Calculated properties

When ZnCdSn2As3Sb [P1] is calculated with DFT (r2SCAN), the mean bond length at the Zn site for 4-fold coordination is 2.528 angstrom.
We ran DFT (r2SCAN) on a neutral Ca vacancy in Zn3RhCa2 [R-3m] (periodic cell with 24 atoms) and found that its DOS near E_F (about ±0.4 eV) is 0.498 states/eV per atom.
We ran DFT (r2SCAN) on Ti3Mo2Pt [Cmmm] and found that its E_f is -0.48 eV per atom.
When a (101)-oriented surface of PdRh2La2 [P4/mbm] (6.9 Å slab) is calculated with optB88-vdW (remark: doubtful: it includes the strain energy of another functional's geometry), the surface formation energy is 1.28 J/m².
We ran DFT (r2SCAN) on a (110)-oriented surface of ZnRu2Cr [P4/mmm] (4.1 Å slab) and found that its DOS near E_F (about ±0.2 eV) is 0.896 states/eV per atom.
When neutral antisite Ga on the Sc sublattice (site 1 of 2) in GaIn3Sc2N6 [P3m1] (36-atom supercell, referenced to the pure elements) is calculated with PET-MAD-S 1.6 (machine-learned potential), the E_f is 4.46 eV.
When WNb6CN6 [Cm] is calculated with DFT (PBEsol), the DOS near E_F (about ±0.4 eV) is 0.167 states/eV per atom.
When Zn2Hg3Se2Te3 [Cm] is calculated with Stillinger-Weber (force field), the bulk modulus K is 52 GPa.
We ran MS1 on a sheet of C3N2H4I [C2/m] (2L) and found that its EA is 2.72 eV.
We ran DFT (r2SCAN) on Mo4Co3 [P6/mmm] and found that its unit cell dimension a is 4.729 angstrom, its cell length c is 4.738 angstrom, its mass per unit volume is 10.14 g/cm^3, its mean NN distance is 2.455 angstrom and its mean bond length at the Mo site for 14-fold coordination is 2.782 angstrom.
When Tl substituting for Sn in α-SnO [P4/nmm] (5% Tl) is calculated with OFR2, the DOS near E_F (about ±0.4 eV) is 0.079 states/eV per atom.
When a C dopant on a Se site in wurtzite magnesium selenide (1-in-24 replacement) is calculated with PBEsol+D3 (remark: doubtful: differences from other cells or methods may come from unequal k-meshes, smearings or other settings), the highest spin moment of any atom is 1.226 Bohr magnetons.
We ran r²SCAN+rVV10 on a sheet of rhombohedral tungsten(IV) sulfide (1L) (remark: doubtful: it includes the strain energy of another functional's geometry) and found that its E_f is -0.90 eV per atom.
We ran MACE-MPA-0 (machine-learned potential) on CoY3 [Pnma] and found that its average volume per atom is 26.0 Å³/atom.
When a neutral H vacancy (site 2 of 2) in CaH2CdO2Cl2 [P3m1] (32-atom cell) is calculated with sX-LDA, the calculated max. energy gap near E_F is 3.791 eV, the calculated HOMO-LUMO energy gap ΔE_HL is 3.791 eV, the total spin magnetic moment of the cell is 1 Bohr magnetons and the highest spin moment of any atom is 0.894 Bohr magnetons.
When an Y dopant on a La site in T′-lanthanum copper oxide (1-in-10 replacement) is calculated with DFT (PBEsol), the unit cell dimension a is 3.947 angstrom, the cell length c is 12.42 angstrom, the mean distance between the dopant and its 4 nearest neighbours is 2.238 angstrom and the change in average atomic volume is -1.345 %.
We ran DFT (PBEsol) on a (100)-oriented surface of Y3CTe [Cmcm] (7.6 Å slab) and found that its surface formation energy is 1.28 J/m².
When Hg3STe2 [Imm2] is calculated with hybrid DFT (HSE06) (remark: doubtful: it includes the strain energy of another functional's geometry), the E_f is -0.24 eV per atom.
When neutral antisite Co on the Ni sublattice in Ni2CoMgC [P4/mmm] (periodic cell with 30 atoms) is calculated with hybrid DFT (HSE06), the DOS near E_F (about ±0.4 eV) is 0.326 states/eV per atom.
When WV3C4 [Fmm2] is calculated with PET-OMat-S (machine-learned potential), the G_H is 181.2 GPa, the isotropic Young's modulus in the Voigt–Reuss–Hill (VRH) scheme is 458.9 GPa, the maximum zone-centre vibrational frequency of the computational cell is 660.7 cm⁻¹, the formation energy referenced to the P-6m2 phases of VC and WC is -0.041 meV per atom, the isotropic Poisson ratio (VRH) is 0.266 and the isotropic aggregate V_P is 8.246 km s⁻¹.
When HgTeCl [P-1] is calculated with DFT (LDA), the conduction-band effective mass is 0.17 m_e.
We ran r²SCAN+SOC on a neutral Cu vacancy (site 9 of 10) in Cu19Ag [P-1] (40-atom supercell, Ag-rich conditions) (remark: doubtful: it includes the strain energy of another functional's geometry) and found that its E_f is 1.20 eV.
When a (11-20)-oriented surface of Ni3CaSr [P3m1] (6.0 Å slab) is calculated with DFT (PBEsol), the workfunction is 3.23 eV.
We ran HSE12s on a (101)-oriented surface of Si4C [I41/amd] (10.4 Å slab) and found that its calculated E_g is 0.00 eV. Measurements on Si0.8C0.2 (alloy, amorphous) find a band gap of 2.0 eV (film, plasma-deposited from SiH4 and C2H4).